[r2SCAN+rVV10] K6YZr4Se10 in P-1: formation energy = -1.5 eV/atom
[r2SCAN] Sc3Mo2Tl2B8 in P-6m2: formation energy = -0.6 eV/atom
[r2SCAN] Ag4CdGe2S7 in Cc: formation energy = -0.4 eV/atom
[r2SCANh] In3Ga27Rh2O48 in P1: formation energy = -2.0 eV/atom
[r2SCAN+rVV10] RuB2-type OsB2: formation energy = -0.2 eV/atom
[r2SCAN+D4] TiVO4F·H2O in P1: formation energy = -2.3 eV/atom
[r2SCAN] Zn5BeGa2Al10O24 in C2: formation energy = -2.8 eV/atom
[r2SCAN] Be13C5N2 in I-4m2: formation energy = -0.5 eV/atom
[r2SCAN] Ba2Sr6Hf2Sn2O14SeS in C2: formation energy = -2.9 eV/atom
[r2SCAN] Nb3Cu4Ag2 in I4/mmm: formation energy = 0.1 eV/atom
[r2SCAN] Pt6Cu2B in P-62m: formation energy = -0.1 eV/atom
[r2SCAN+rVV10] CaY7Si8Te24 in R3: formation energy = -0.9 eV/atom
[r2SCAN+rVV10] Bi12SnO19 in R3: formation energy = -1.4 eV/atom
[r2SCANh] BaAuSb in F-43m: formation energy = -0.8 eV/atom
[r2SCAN] Mo2SiSe4S2 in P21/c: formation energy = -0.7 eV/atom
[r2SCAN+rVV10] ScTiSb in Pnma: formation energy = -0.8 eV/atom
[r2SCAN] Ba4Ta2S9 in C2/c: formation energy = -1.9 eV/atom
[SCAN] Be2Si2C3 in P-4m2: formation energy = -0.2 eV/atom
[r2SCAN+U] GaVO4 in I-4: formation energy = -2.2 eV/atom
[r2SCAN+rVV10] CsY2AgSe4 in Cmcm: formation energy = -1.7 eV/atom
[r2SCAN] Sc4Co3Cd3 in P4/mmm: formation energy = -0.3 eV/atom
[PBEsol] Ba4As3 in I-43d: formation energy = -1.1 eV/atom
[r2SCAN+rVV10] Sb(BF4)F4 in Cmcm: formation energy = -2.6 eV/atom
[r2SCAN+rVV10] Ti3Nb2WO14 in C2/m: formation energy = -3.0 eV/atom
[r2SCAN] RbNa2CaPd6B2 in P6/mmm: formation energy = -0.4 eV/atom
[r2SCAN] Li2PO2N in Cmc21: formation energy = -2.1 eV/atom
[r2SCAN] Zn2AlO2(BO3) in Pbam: formation energy = -2.4 eV/atom
[HSE06] K6O(SO4)2 in Fm-3m: formation energy = -1.8 eV/atom
[PBEsol] LiCu2PSe4 in I-4: formation energy = -0.3 eV/atom
[r2SCAN+rVV10] Y3InSe5 in P2/m: formation energy = -1.8 eV/atom
[r2SCAN+rVV10] GaAl31Sb38 in R3: formation energy = -0.2 eV/atom
[r2SCAN] ScGa3Al2 in P-4m2: formation energy = -0.2 eV/atom